Simulation summary

dolomite-type CaSnB2O6, B 1s core level, reference: ZrB2, in space group 191 by DFT-r2SCAN => binding energy from the valence band top 188.98 eV, binding energy shift 1.08 eV, initial state part of the shift -1.84 eV, screening part of the shift 2.93 eV
orthorhombic NaIO3 (space group No. 62), conduction-band electrons by HSE06 + spin-orbit coupling => highest power factor over relaxation time (300 K) 10 ×10¹⁰ W/(m K² s), highest power factor over relaxation time (600 K) 26 ×10¹⁰ W/(m K² s), highest power factor over relaxation time (900 K) 37 ×10¹⁰ W/(m K² s)